crystal  space group  case  method  remark  result
rhombohedral HfCoGe2Si2  No. 160  ε_biax = -3% in the (11-20) plane  AM05  -  density of states within about 0.2 eV of the Fermi energy 0.260 states/eV per atom; energy difference ΔE with respect to the unstrained lattice 23.18 meV/atom; average in-plane normal stress (+ tensile, − compressive) -8.014 GPa
trigonal WReSe3Te  No. 156  at a pressure of 6 GPa  DFT (LDA)  -  density of states within about 0.2 eV of the Fermi energy 0.547 states/eV per atom
orthorhombic WTi3Si4  No. 25  -4.5% strain applied along the [001] axis  DFT-PBE  -  density of states within about 0.2 eV of the Fermi energy 0.554 states/eV per atom; energy difference ΔE with respect to the unstrained lattice 11.38 meV/atom; longitudinal stress in uniaxial tension (+) or compression (−) -4.585 GPa
orthorhombic Cu6GaPb  No. 25  -2% strain applied along the [100] axis  optB88-vdW  -  density of states within about 0.2 eV of the Fermi energy 0.291 states/eV per atom; energy difference ΔE with respect to the unstrained lattice 1.708 meV/atom; longitudinal stress in uniaxial tension (+) or compression (−) -2.092 GPa
Cr  Im-3m  -  DFT-PBEsol  doubtful  density of states within about 0.2 eV of the Fermi energy 0.699 states/eV per atom; average Fermi velocity 5.226 10⁵ m/s
fluorite-type PtAl2  -  -  DFT-PBE  -  density of states within about 0.2 eV of the Fermi energy 0.398 states/eV per atom; average Fermi velocity 9.857 10⁵ m/s
trigonal In2NAs  No. 156  -  r²SCAN+D3(BJ)  -  density of states within about 0.2 eV of the Fermi energy 0.169 states/eV per atom
δ′-Ti2N  I41/amd  -  DFT-PBEsol  -  density of states within about 0.2 eV of the Fermi energy 0.423 states/eV per atom
cubic SiGa  No. 216  -  r²SCAN+rVV10  -  density of states within about 0.2 eV of the Fermi energy 0.540 states/eV per atom; average Fermi velocity 8.223 10⁵ m/s
Y2GaSbN4  P3m1  at 3 GPa  DFT-PBE  -  density of states within about 0.2 eV of the Fermi energy 0.118 states/eV per atom
V2O  C222  -  DFT-PBE  -  density of states within about 0.2 eV of the Fermi energy 0.921 states/eV per atom; average Fermi velocity 1.838 10⁵ m/s
monoclinic Os4Li3Si3  No. 12  -  DFT (LDA)  doubtful: the average over energy may be far from the value at the Fermi level itself, and can even change the other way  density of states within about 0.2 eV of the Fermi energy 0.527 states/eV per atom